methylated amorphous SiO2 with 2.8 Si-CH3/nm² and 1.4 OH/nm² (model of SiOCH), reaction O-H* + Ru(tmm)(CO)3 → O-Ru(CO)3(tmm·H)* (Ru(tmm)(CO)3 = tricarbonyl(trimethylenemethane)ruthenium) at a full inhibitor layer of butyl(dimethylamino)dimethylsilane (bound by SiMe2(nBu)(NMe2) + H* → SiC6H15* + C2H7N; 0.7 per nm²), supercell area of 1.45 nm² by rev-vdW-DF2//r2SCAN+rVV10 (remark: not checked against measurements; one patch of a glass that a learned potential made; the slab may have a lower form) -> reaction energy to the adsorbed products, relative to the separated reactants 0.22 eV
Ti(CH3)Cl3* + AlH3* -> Ti(CH3)Cl2* + AlH3Cl* on γ-TiAl(110) with Al termination by RPBE//rev-vdW-DF2 (remark: this method puts whole depositions too far uphill; a bond is so stretched that an adsorbate may be little more than its pieces; may include the slab's own magnetism) -> reaction energy at infinite separation of the adsorbed species -0.33 eV
surface reaction CH3CCH_ads → CH2CCH_ads + H_ads on single-crystal Mo(321) by RPBE//rev-vdW-DF2 (remark: not checked against measurements) -> reaction energy at infinite separation of the adsorbed species 0.03 eV
surface reaction CH3CH2CH2CH2_ads → CH3CH2CH2CH_ads + H_ads on single-crystal Ru(0001) by RPBE//rev-vdW-DF2 (remark: not checked against measurements) -> reaction energy at infinite separation of the adsorbed species -0.49 eV
the reaction (Cp)* → cyclo[CCHCHCHCH]* + H* on Si-terminated MnP-type RhSi(011) (axes b < a < c) by rev-vdW-DF2 (remark: not checked against measurements) -> reaction energy at infinite separation of the adsorbed species 0.29 eV
Ir(CH2CHCH2)(ads) → Ir(ads) + CH2CHCH2(ads) on IrSi(011) (Si termination, axis order b < a < c) by optB88-vdW//rev-vdW-DF2 (remark: this method puts whole depositions too far uphill) -> reaction energy at infinite separation of the adsorbed species 0.67 eV
H-covered Si(001)-2×1, reaction SnCl4(g) + H* → SnCl3* + HCl(g) (exchange with a surface group; the two bonds swap partners) at a surface Ge atom next to Ge, 2.36 nm² cell by ωB97M-V//r2SCAN+rVV10 (remark: not checked against measurements; other bonds change too) -> reaction energy ΔE, separated reactants → separated products -0.57 eV, energy change from separated reactants to products still adsorbed on the surface -0.84 eV, energy required to desorb the gaseous product 0.27 eV
elementary step CH3CHCH* + * → CH3CCH* + H* on RuAl(100) with Al termination by rev-vdW-DF2 (remark: not checked against measurements; the program warned about an electronic state) -> reaction energy at infinite separation of the adsorbed species 0.35 eV
dissociation of adsorbed Al(N(CH3)2)2Cl into adsorbed Al(N(CH3)2)Cl and N(CH3)2 on Al/Ni-terminated NiAl(110) by rev-vdW-DF2 (remark: this method puts whole depositions too far uphill) -> reaction energy at infinite separation of the adsorbed species 0.58 eV
amorphous HfO2 with 6.7 F/nm², etch step *HfF4 + *O + HF(g) + H2O(g) → *HfF4-F + *O-H + H2O(g) (HF splitting its H-F bond over HfF4 and O, with H2O as the proton's relay), Hf site, CN = 7, starting bonds (Å): O 1.96/2.03/2.03, F 2.16/2.18/2.25/2.43, cell 1.19 nm² by rev-vdW-DF2//r2SCAN+rVV10 (remark: not checked against measurements; one patch of a glass that a learned potential made; one site of one small amorphous model; other bonds change too; the product isn't quite the equation's; the surface is metastable, as it has a lower form) -> overall reaction energy, separated reactants to separated products -1.20 eV, reaction energy with products still adsorbed, relative to the separated reactants -1.78 eV, E_des(product) 0.58 eV
hydroxylated tetragonal SrTiO3(001), SrO-ended, with 3.3 OH that bridge two Sr and 3.3 lattice OH per nm², etch step *Sr + *OH + HF(g) → *Sr-F + H2O(g) (HF turning OH into H2O, with its F going to Sr), cell area 1.21 nm² by RPBE//r2SCAN+rVV10 (remark: not checked against measurements; the surface is metastable, as it has a lower form) -> overall reaction energy, separated reactants to separated products -0.39 eV, reaction energy ΔE = E(separated products) − E(separated reactants), best site found -0.82 eV, reaction energy with products still adsorbed, relative to the separated reactants -1.08 eV
elementary step COOH* + * → CO2* + H* on Al3Ta(110) with Al termination by r2SCAN+rVV10//rev-vdW-DF2 (remark: not checked against measurements) -> reaction energy at infinite separation of the adsorbed species -0.08 eV
breakdown of CH2C already adsorbed on copper (111) into CH2* and adsorbed C by r2SCAN+rVV10//rev-vdW-DF2 (remark: not checked against measurements) -> reaction energy at infinite separation of the adsorbed species 2.20 eV
amorphous Al2O3 with 7.2 OH per nm², reaction MoCl5 → MoCl4* + Cl* at a full inhibitor layer of iodoethane (bound by EtI + H* → C2H5* + HI; 4.5 per nm²), less one molecule per cell,, 1.11 nm² cell by rev-vdW-DF2//r2SCAN+rVV10 (remark: not checked against measurements; a product has no bond to the surface, and might desorb; a surface atom is drawn up, over an unknown barrier; one patch of a glass that a learned potential made; other bonds change too; the slab has a lower form) -> reaction energy to the adsorbed products, relative to the separated reactants -1.67 eV
CH2C(CH)CH2(ads) → CH2C(C)CH2(ads) + H(ads) on Si-terminated tetragonal MoSi2(112) by r2SCAN+rVV10//rev-vdW-DF2 (remark: not checked against measurements) -> reaction energy at infinite separation of the adsorbed species -0.06 eV
reaction HCl* → Cl* + H* on Si-terminated C54-TiSi2(111) precovered with 10.3 Cl per nm², A = 1.36 nm² by RPBE//rev-vdW-DF2 (remark: not checked against measurements; the surface itself rearranges; the layer rearranges into a lower form than its reference; an adsorbed state may be short-lived; the layer has a lower arrangement that the search missed; may include a further rebuilding of the surface) -> reaction energy at infinite separation of the adsorbed species -0.10 eV